Computed values

With SOGGA11, we obtain for V_{Pd}⁰ in Al₄Ca₂CuPd (#38) (32-atom cell, from the pure elements) (remark: doubtful: it includes the strain energy of another functional's geometry) a formation enthalpy of 2.47 eV.
Calculations on Bi_{Te} (site 5 of 5) in Ge₂Sb₄Se₃Te₅ (#8) (1 in 15) with vdW-DF-cx (remark: doubtful: it includes the strain energy of another functional's geometry) yield a substitution energy E_sub of 0.46 eV.